Computed values

PET-OMat-S (machine-learned potential) predicts that MnAu2Ga in Fm-3m has a formation energy of -0.13 eV/atom.
WC gives ZrTi₂Si₆ in C222 a formation energy of -0.59 eV/atom.
DFT (PBEsol) predicts that SrMgTe2 in R-3m has a formation energy of -1.25 eV/atom.
PET-OMat-S (machine-learned potential) predicts that Rh2PtCuAl4 in R-3m has a formation energy of -0.82 eV/atom.
MACE-MPA-0 (machine-learned potential) gives NaIn₂GaBr₄ in P2/m a formation energy of -0.99 eV/atom.
r2SCAN meta-GGA gives ScSn₂TaO₆ in Amm2 a formation energy of -2.51 eV/atom.
r2SCAN meta-GGA gives In₅As₄Sb in I-4m2 a formation energy of -0.35 eV/atom.
r2SCAN meta-GGA gives LiInTe₂ in R-3m a formation energy of -0.66 eV/atom.
HSE06 hybrid DFT gives ZrPtSe2Te2 in P3m1 (remark: doubtful: it includes the strain energy of another functional's geometry) a formation energy of -0.88 eV/atom.
rVV10 gives HfTi₂SSe₅ in P3m1 a formation energy of -1.21 eV/atom.
r2SCAN meta-GGA gives P4SeTe5 in C2/m a formation energy of 0.21 eV/atom.
MS2 predicts that Ag₆InSn in Fm-3m has a formation energy of -0.06 eV/atom.
MACE-MPA-0 (machine-learned potential) gives V₂MoFe in Fm-3m a formation energy of -0.12 eV/atom.
PET-OMAD-S (machine-learned potential) predicts that Zr4Mo in C2/m has a formation energy of 0.03 eV/atom.
r²SCAN+D3(BJ) gives Sr₂Ca₂IBr₇ in Cm a formation energy of -2.48 eV/atom.
DFT-LDA predicts that K₃RbAu₂Sb₂ in Pm (remark: doubtful: it includes the strain energy of another functional's geometry) has a formation energy of -0.50 eV/atom.
PET-OMat-S (machine-learned potential) gives VFePt₂ in P4/mmm a formation energy of -0.41 eV/atom.
AM05 predicts that Y₄TiAl₅ in P4/mmm (remark: doubtful: it includes the strain energy of another functional's geometry) has a formation energy of -0.37 eV/atom.
revTPSS predicts that Y₆Al₂N in Fm-3m (remark: doubtful: it includes the strain energy of another functional's geometry) has a formation energy of -0.60 eV/atom.
r2SCAN meta-GGA predicts that YHf₂Rh₃ in P4/mmm has a formation energy of -0.92 eV/atom.
MS-PBEl predicts that TiTaCr₄ in F-43m has a formation energy of 0.00 eV/atom.
DFT (PBEsol) predicts that Zr₃NbGa₂N₂ in P3m1 has a formation energy of -1.16 eV/atom.
SCAN+rVV10 gives ZnHfO₃ in R3c a formation energy of -2.98 eV/atom.
MACE-MPA-0 (machine-learned potential) predicts that Mg2Zn2S3Te in Amm2 has a formation energy of -0.94 eV/atom.